CsMg₂P₂Rb in P4mm by PBEsol → lowest optical phonon at the zone centre (negative if imaginary) 65.71 cm⁻¹, mean electronic relative permittivity 6.557, long-wavelength refractive index (mean over directions) 2.561
AlGa₃P₂Sb₂ in R3m by PBEsol → energy of formation -0.19 eV per atom
AsMnOSc in P4/nmm by HSE06 (remark: without LO-TO splitting) → top optical phonon 491 cm⁻¹
Zr2Se in P4/nmm by PBEsol → resistivity at 300 K 83.3 μΩ cm
AgAlO₂ in P6₃/mmc, +3% uniaxial strain parallel to [0001] by HSE06+BSE → refractive index at 589 nm with excitons 2.515
BaLiP₂Sc in I4̄m2 by MACE-MPA-0 (machine-learned potential) → energy of formation -1.11 eV per atom
Ca₂O₇Sn₂Sr in I4/mmm by HSE06 → theoretical smallest direct gap 4.365 eV
Mo₅Nb₂Ta in I4/mmm by PBEsol → bulk modulus 247 GPa
Cl₂PbSiSr₂ in C2/c by HSE06 → energy of formation -1.29 eV per atom
O₂Sn in P3₂21 by PBEsol → lowest optical phonon at the zone centre (negative if imaginary) 96.12 cm⁻¹
AlLaMgPd₂ in I4̄m2 by r²SCAN → resistivity at 300 K 21.6 μΩ cm
LuNi2B2C in I4/mmm by HSE06 → theoretical band gap 0.00 eV [measured: band gap = 0 eV (a metal, no gap)]
Cd₃Mg₂SSe₄ in R3m by PBEsol → elastic constant C13 35.90 GPa, elastic constant C33 81.32 GPa, elastic constant C44 13.34 GPa, Poisson's ratio (Hill average) 0.362, longitudinal speed of sound in a polycrystal 3.969 km/s, transverse speed of sound in a polycrystal 1.844 km/s
tetragonal S₂Si in I4̄2d, (001) plane strained biaxially by +0.8% by r²SCAN → theoretical band gap 3.60 eV
AlGaSSeTe in P1 by PBEsol → hole mass (harmonic mean over directions) 0.431 m_e, shear modulus (Hill average) 18.95 GPa, Young's modulus (Hill average) 46.60 GPa, highest zone-centre vibration of the computed cell 458.5 cm⁻¹, energy of mixing from GaAlSSe2 and GaAlSTe2 in the Cc structure 7.954 meV/atom, Poisson's ratio (Hill average) 0.229
ordered Cd₀.₂Zn₀.₈Se in R3m, (0001) plane strained biaxially by -0.75% by r²SCAN → energy relative to the unstrained cell 0.998 meV/atom, mean in-plane stress, positive in tension -0.904 GPa